Computed values

Task: estimate the r2SCAN+U+rVV10 result for ordered Rb0.5Li0.5MnBr3 (#15).
Answer: enthalpy of formation -1.42 eV atom⁻¹

Task: estimate the r2SCAN meta-GGA result for Th3Pt4Al4 (#71).
Answer: enthalpy of formation -1.20 eV atom⁻¹